DFT results

Task: estimate the r²SCAN result for the (11-20) surface of Ba2TlPCl2 (P-6m2) (4.4 Å film).
Answer: mean distance to the closest neighbouring atom 3.013 Å, separation of the film's two opposite outermost atomic planes 2.429 Å and closest atom–atom distance 2.997 Å

Task: estimate the HSE result for a neutral Y vacancy in Y2Ir3Ga (P63/mmc) (36-atom cell, from the pure elements) (remark: doubtful: it includes the strain energy of another functional's geometry).
Answer: formation energy 3.47 eV

Q: What does HSE give for Rh substituting for Nb in NbO (Pm-3m) (1 in 12)?
A: The density of states within about 0.4 eV of the Fermi energy is 0.271 states/eV per atom, the electron spin polarization in an energy window around EF is 5.18 %, the net magnetic moment of the simulation cell (spin only) is 1.371 μB and the largest local magnetic moment (spin contribution) is 0.990 μB.

Q: What does r²SCAN give for PbSSc₆Sn (P3m1)?
A: The heat of formation is -0.78 eV atom⁻¹.

Task: estimate the PBEsol+DMFT result for a cesium substitutional on potassium (CsK) (9-fold site) in Ruddlesden-Popper F₇K₃Ni₂ (substituted fraction x = 1/6) (remark: not the ground state).
Answer: largest lasting magnetic moment of any d shell in the paramagnetic regime 1.931 μB and maximum equal-time d-shell moment 1.948 μB

Task: estimate the HSE result for HfMoO₆Zr (P1).
Answer: net magnetic moment μ 0.22 μB per atom

Task: estimate the GGA-PBEsol result for Au₃Si₂Sr(100) (C2/m) (7.3-Å-thick slab).
Answer: surface formation energy 0.84 J/m²

Task: estimate the BEEF-vdW result for MnPt₂Ta(100) (I4/mmm) (3.9-Å-thick slab).
Answer: vacuum work function 4.87 eV

Q: What does DFT-LDA give for CaGe₂MnPd (I-4m2)?
A: The net magnetic moment μ is 0.58 μB per atom.

Task: estimate the GGA-PBEsol result for a neutral oxygen vacancy defect (VO) (6-fold site) in CrO₆Sr₂Ta (I4/m) (vs. pure elements, 30 atoms/cell) (remark: not the ground state).
Answer: formation energy 5.80 eV

Q: What does revPBE0 give for a silicon substitutional on vanadium (Si_V) in Na₃O₃SV (R3c) (substituted fraction x = 1/4)?
A: The calculated largest eigenvalue gap in the neighborhood of the Fermi level is 3.670 eV, the calculated E_LUMO − E_HOMO is 1.415 eV, the net magnetic moment of the simulation cell (spin only) is 1 μB and the largest local magnetic moment (spin contribution) is 0.422 μB.

Q: What does r²SCAN give for I₁₀RuY₆ (P-1)?
A: The lattice parameter a is 7.717 Å, the b-axis lattice constant is 9.599 Å and the c is 9.718 Å.

Task: estimate the r²SCAN result for AgCrTe2 (R-3m).
Answer: heat of formation -0.26 eV atom⁻¹

Task: estimate the r²SCAN result for AgCdGaSe₃ (Cc) (remark: doubtful).
Answer: directionally averaged hole effective mass (harmonic mean) 0.808 m0

Task: estimate the OFR2 result for an arsenic substitutional on cobalt (AsCo) in fluorite-type CoSi₂ (Fm-3m) (substituted fraction x = 1/8).
Answer: density of states within about 0.4 eV of the Fermi energy 0.232 states/eV per atom

Q: What does HSE give for a neutral Sn-on-Si antisite in SnGeSi2O8 (P-4) (24-atom cell)?
A: The calculated largest eigenvalue gap in the neighborhood of the Fermi level is 5.200 eV and the calculated E_LUMO − E_HOMO is 5.200 eV.

Q: What does PET-MAD-S 1.6 (machine-learned potential) give for Ag₃Al₇GeY₃ (P1) (distant pair)?
A: The pair interaction energy E_int (negative values indicate attraction) is 0.223 eV.

Q: What does PBEsol+DMFT give for a gallium substitutional on aluminum (GaAl) (12-fold site) in Ag₂Al₂Co (I4mm) (substituted fraction x = 1/10)?
A: The largest lasting magnetic moment of any d shell in the paramagnetic regime is 0.434 μB and the maximum equal-time d-shell moment is 1.409 μB.

Q: What does MACE-MPA-0 (machine-learned potential) give for Ga₄Nb₃O₁₆Ta (C2)?
A: The average volume per atom is 11.1 Å³/atom.

Task: estimate the r²SCAN result for AgAu₈ (I4/mmm).
Answer: average volume per atom 17.5 Å³/atom

Q: What does r²SCAN give for Bi₄P₄STe₃ (Pm)?
A: The density of states within about 0.4 eV of the Fermi energy is 0.145 states/eV per atom.

Task: estimate the MS-PBEl result for Mo₂NbTi(110) (Fm-3m) (8.9-Å-thick slab).
Answer: density of states within about 0.2 eV of the Fermi energy 1.043 states/eV per atom

Q: What does r²SCAN give for C₂N₂NbTa₃(11-20) (P-6m2) (4.5-Å-thick slab)?
A: The vacuum work function is 4.15 eV.

Task: estimate the GGA-PBEsol result for B₂Co₂Nb(010) (Cmc2₁) (9.5-Å-thick slab).
Answer: density of states within about 0.2 eV of the Fermi energy 0.750 states/eV per atom